Crystal  Symmetry  Case  Method  Volume [Å³/atom]
monoclinic strontium chromium oxide SrCr4O7  C2/c  -  PBE+U  15.0
tetragonal ordered Cd0.5Zn0.5O  P4/mmm  -  rVV10  12.6
cubic PbCaTiSnO6  F-43m  -  GGA-PBEsol  12.5
tetragonal intermetallic RuCoAl2  P4mm  -  MACE-MPA-0 (machine-learned potential)  12.7
hexagonal intermetallic Mn3Ir  P63/mmc  (11-20)-plane biaxial strain: +1.6%  GGA-PBEsol  11.5
orthorhombic ordered AgGa0.5Al0.5S2  Fmm2  -  SevenNet-l3i5+D3(BJ) (machine-learned potential)  21.1
LaLuAl2O6  I-42m  -1.5% biaxial strain in the (001) plane  GGA-PBE  10.4
tetragonal intermetallic Ru2Co2Cu3Al7  P4mm  pressure: 6 GPa  PET-OMat-S (machine-learned potential)  12.4